First-principles data

At the an optimally tuned hybrid with spin-orbit coupling level, cubic HfOS (P2_13) shows a calculated VBM–CBM gap of 4.29 eV. According to HSE06, triclinic Au2CuPO4 (P1) has a cell volume per atom of 15.2 Å^3/atom. According to Boltzmann equation in the hybrid HSE06, monoclinic Pt2Y6C (P2_1/c) (remark: without scattering by electrons; metallic, and in good metals electrons carry most of the heat; the lattice part leaves out scattering by electrons, so may be too high) has a κ_L,max/κ_L,min at room temperature (HSE06, BTE) of 1.23, a phonon thermal conductivity κ_ph in the direction where it is lowest, from the Boltzmann equation with HSE06 at room temperature of 1.00 W m-1 K-1 and a κ_l,avg (HSE06, T = 300 K) of 1.14 W m-1 K-1. According to r²SCAN, hexagonal ZnCaOS (P6_3mc) has a total magnetic moment per atom of 0.00 μ_B/atom. At the r²SCAN level, tetragonal Y2BC2(110) (I4/mmm) shows an E_surf of 1.20 J m-2. According to r2SCAN+rVV10, tetragonal In4CdSb4S(120) (I-4) has a valence band maximum below the vacuum level of 4.88 eV. At the r2SCAN+rVV10 level, rhombohedral ordered CaTe0.75S0.25 (R3m) shows a r2SCAN-BTE κ_l ∥ a at room temperature of 1.74 W m-1 K-1, a component of the lattice thermal conductivity tensor along b at room temperature (DFT-r2SCAN, BTE) of 1.74 W m-1 K-1, a lattice thermal conductivity along the c axis at room temperature (BTE, r2SCAN) of 0.57 W m-1 K-1, a phonon mean-free-path at a normalised accumulated thermal conductivity of 0.5 at room temperature (Peierls–Boltzmann equation, r²SCAN) of 7.6 nm, an isotope-pure κ_ph at room temperature, averaged over directions (BTE, r2SCAN) of 1.36 W m-1 K-1 and a four-phonon contribution to the total scattering rate of heat-carrying phonons at room temperature (BTE, r2SCAN) of 15.2 %. At the HSE06 level, stannite Cu2ZnSiS4 (I-42m) (anion: S) shows a hydrolysis energy (forming H2S) of -0.84 eV per H₂O. According to r2SCAN+rVV10, monoclinic CsPO3 (P2_1/c) has a B_0 of 31 GPa. According to r²SCAN, PbPdF6 (R-3) has a theoretical density of 5.75 g/cc, a signed distance to the hull of all other phases (positive above) of 23 meV/atom and an atomisation energy per atom of 3.44 eV/atom. At the r²SCAN level, the (110) surface of Sc2BC2 (I4/mmm) shows an E_surf of 1.30 J m-2. According to r2SCAN+rVV10, YInO3 (P63cm) has an energy of the next band above the CBM at the same k-point, relative to the CBM of 1.11 eV, a minimum splitting between the top two valence bands near the VBM of 0.00 eV, a minimum eigenvalue of the hole effective-mass tensor of 1.49 m_0, a m_h* along the heaviest direction of 3.68 m_0, a magnitude of the exchange splitting of the valence band edge of 0.00 eV and a splitting between the top two valence bands at the VBM of 0.11 eV. At the G0W0 with spin-orbit coupling level, tetragonal SnGa2MgN4 (I-42m) shows a calculated VBM–CBM gap of 2.62 eV. According to DD-r2SCANH, orthorhombic Na3PO4 (Pmn2_1) has an offset of the lowest direct gap above the band gap computed with DD-r²SCANH of 0.02 eV. In the lab, CuSe2 (phase not stated) shows a plasma energy of 5.4 eV (approximate, free-carrier part with interband transitions removed, reflectivity Drude-oscillator fit). According to r²SCAN, cubic CuSe2 has an electrical resistivity due to phonon scattering at room temperature in the direction of highest conductivity, calculated with r²SCAN of 53.44 uOhm cm, a r2SCAN electrical resistivity anisotropy ratio (max/min) of 1.00, a ρ_ph(77 K) from Ziman's formula with r2SCAN of 10.52 uOhm cm, a phonon-limited temperature coefficient of resistivity α (r2SCAN, 300 K) of 0.348 % per K, a Drude momentum relaxation time at room temperature calculated with r²SCAN of 6.4 fs and a plasma energy ħω_p (r2SCAN) of 3.80 eV. At the HSE06, on the structure from r2SCAN level, triclinic V2CuO6 (P-1) shows a high-frequency dielectric constant (HSE06) of 4.49.